formula  space group  system  method  result
Al2 Mg3 P4  C2/c, No. 15  -  HSE06  unit-cell edge length a 12.34 angstrom; cell parameter along the b axis 8.486 angstrom; c lattice constant 6.831 angstrom; calculated density 2.330 g/cc; mean distance to the closest neighbouring atom 2.431 angstrom; conventional unit-cell parameter β 90.92 deg
Ge2 In1 Te3  Immm, No. 71  biaxially strained by +1.5% in the (001) plane  r2SCAN  unit-cell edge length a 4.352 angstrom; cell parameter along the b axis 6.097 angstrom; c lattice constant 12.82 angstrom; calculated density 6.276 g/cc; mean distance to the closest neighbouring atom 3.006 angstrom; shortest center-to-vertex distance in the Ge coordination polyhedron 2.984 angstrom